We ran r2SCAN on phosphorus at the gallium position in Ga2S2Te (I4_1md, No. 109) (1/12 substitution) and found that its ΔE_sub is 2.70 eV.

When a nanosheet of WSnS4 (Pmmn, No. 59) (1L nanosheet) is calculated with r²SCAN+rVV10+SOC, the work function is 6.05 eV.

When the (100) surface of FePdP (P4/nmm) (5.4 Å film) is calculated with r2SCAN, the calculated band-gap energy is 0.00 eV.

When BaPt2GeBi(1 0 0) surface (P2_1/m, No. 11) (19.1-Å-thick slab) is calculated with PBEsol, the surface energy γ is 0.71 J m-2.

When NbSi3C4 (Pm, No. 6) is calculated with HISS, the mean density of states in a window of roughly ±0.4 eV centred on EF is 0.105 states/eV per atom.

We ran PET-OMat-S (machine-learned potential) on a neutral Cr-on-Nb antisite in CrNbCN (P4/mmm) (32-atom cell, from the pure elements) and found that its defect formation enthalpy ΔHf is 1.50 eV.

When PdNi4Cu4 (I4/mmm, No. 139) is calculated with HSE06, the calculated band-gap energy is 0.00 eV.

When phosphorus at the oxygen position (site 1 of 3) in NaH3N2C2O3 (P2_1/m, No. 11) (1/12 substitution) is calculated with r²SCAN+D4, the ΔE_sub is 3.86 eV.

We ran PBEsol on a neutral Co vacancy in TiCoAl (I4mm) (27-atom cell, from the pure elements) and found that its defect formation enthalpy ΔHf is 1.49 eV.

When Ca2MgWN4 (Pmn21) is calculated with HISS, the electron band mass is 1.25 m0.

We ran N12-SX on Fe substituting for Si in C40 CrSi2 (P6222) (1 in 18) (remark: doubtful: the moment doesn't fit the electron count, so bands are partly filled on this k-mesh) and found that its calculated highest occupied to lowest unoccupied eigenvalue gap is 0.000 eV, its total spin magnetic moment of the cell is 4.25 μB and its maximum local spin moment is 2.663 μB.

We ran r2SCAN on Sc2As(0 0 1) surface (P4/nmm, No. 129) (7.4-Å-thick slab) and found that its average distance from each atom to its closest neighbor is 2.834 Å, its film thickness measured between the outermost atomic centers is 4.989 Å and its shortest interatomic contact is 2.820 Å.

When nickel at the cobalt position (3-fold site) in Mn2Co21B6 (Fm-3m, No. 225) (1/21 substitution) is calculated with SOGGA11, the mean density of states in a window of roughly ±0.4 eV centred on EF is 1.337 states/eV per atom, the spin polarisation near the Fermi level is -20.08 %, the total spin magnetic moment of the cell is 25.13 μB and the maximum local spin moment is 2.754 μB.

We ran HSE12s on TaMo(1 0 0) surface (P4/nmm, No. 129) (8.0-Å-thick slab) and found that its work function is 3.78 eV.

When mercury at the gallium position in Li8Rh4AlGa3 (P-43m, No. 215) (1/6 substitution) is calculated with HSE06 (remark: doubtful: it includes the strain energy of another functional's geometry), the ΔE_sub is 0.98 eV.

We ran AM05 on CoGa2(0 1 0) surface (Fddd, No. 70) (6.5-Å-thick slab) (remark: doubtful: it includes the strain energy of another functional's geometry) and found that its surface energy γ is 1.58 J m-2.

We ran PBEsol on antimony at the arsenic position in In5N2PAs2 (Cm, No. 8) (1/6 substitution) and found that its ΔE_sub is 0.71 eV.

When Al3B3N3SbP2 (P31m, No. 157) is calculated with MACE-MPA-0 (machine-learned potential), the atomic volume is 12.7 Å^3/atom.

When sulfur at the oxygen position in Cs2MoOBr5 (I4mm, No. 107) (1/4 substitution) is calculated with r2SCAN, the ΔE_sub is 2.27 eV.

When the (001) surface of Pd8CuSi2 (Immm) (5.7 Å film) is calculated with r2SCAN, the work function is 5.16 eV.

When a neutral hydrogen interstitial in La7Ir3 (P6_3mc, No. 186) (40 atoms per supercell) is calculated with HSEsol, the mean density of states in a window of roughly ±0.4 eV centred on EF is 0.834 states/eV per atom.

We ran AM05 on a neutral vacancy on the silicon sublattice (site 2 of 5) in GeSi4 (I-4m2, No. 119) (50 atoms per supercell) and found that its total spin magnetic moment of the cell is 0.064 μB and its maximum local spin moment is 0.004 μB.

We ran HSE06 on a neutral vacancy on the oxygen sublattice (next to 1 Hf, 1 Ti and 1 Zr) in HfZr2TiO8 (C2/m, No. 12) (36-atom supercell, referenced to the pure elements) and found that its defect formation enthalpy ΔHf is 6.45 eV.

When Pt3Au(1 1 0) surface (Pmmm, No. 47) (4.6-Å-thick slab) is calculated with TASK, the work function is 5.38 eV.

When La3Al2Sn2(1 0 0) surface (Immm, No. 71) (4.4-Å-thick slab) is calculated with r2SCAN, the surface energy γ is 1.02 J m-2.

We ran LDA on S substituting for P in In3P2O8 (I-43d) (1 in 8) (remark: doubtful: it includes the strain energy of another functional's geometry) and found that its ΔE_sub is 5.37 eV.

When CsTiSe2 (C2/c, No. 15) is calculated with PBE0, the total magnetic moment per atom is 0.25 μ_B/atom.

When phosphorus at the tellurium position in NiAs-type magnesium telluride (P6_3/mmc, No. 194) (1/24 substitution) is calculated with HSE06 (remark: doubtful: it includes the strain energy of another functional's geometry), the ΔE_sub is 2.04 eV.

When a nanosheet of scandium oxide chloride (Pmmn, No. 59) (1L nanosheet) is calculated with r²SCAN+rVV10, the electron band mass is 1.25 m0.

When La2Y2SnGeO (Cmcm) is calculated with PBEsol, the E_form is -1.47 eV/atom.

When Ge5S2Se2Te(0 1 0) surface (Cm, No. 8) (5.9-Å-thick slab) is calculated with r2SCAN, the calculated direct band gap is 0.862 eV.

When a neutral Ti vacancy in Ti2IrAl3 (P63/mmc) (36-atom cell) is calculated with SOGGA, the mean density of states in a window of roughly ±0.4 eV centred on EF is 0.894 states/eV per atom, the spin polarisation near the Fermi level is 2.83 %, the total spin magnetic moment of the cell is 3.628 μB and the maximum local spin moment is 0.369 μB.